{"compound": "ordered Sn0.25Si0.25Ge0.5", "space_group": "C2/m, monoclinic", "system": "+2% isotropic strain within the (001) plane", "method": "PET-OMat-S (machine-learned potential)", "V/N [Å³ per atom]": 26}
{"compound": "YGaAl2N4", "space_group": "C2/m, monoclinic", "method": "DFT (r2SCAN)", "V/N [Å³ per atom]": 10}
{"compound": "ordered Ga0.5Al0.5As", "space_group": "Cm, monoclinic", "system": "+0.8% isotropic strain within the (100) plane", "method": "PET-MAD-S 1.6 (machine-learned potential)", "V/N [Å³ per atom]": 23}
{"compound": "Y2Ga3N5", "space_group": "Immm, orthorhombic", "method": "DFT (r2SCAN)", "V/N [Å³ per atom]": 12}